Simulation summary

The band of the Si-O stretch of O bonded to Hf and Si (mixed with the Hf-O stretch of O bonded to Hf and Si; one mode per cell) at the reacting site before the step O-H* + O-HfI3* → (O)2HfI2* + HI (earlier: HfI4 binds at O-H and loses I as HI) on amorphous SiO₂ slab bearing 4.1 OH per square nanometer of surface (computational cell 1.5 nm² in area) was studied in PBEsol (remark: one small patch, and a learned potential made the glass), where its mean length of the bonds involved in the stretch equals 1.601 angstrom.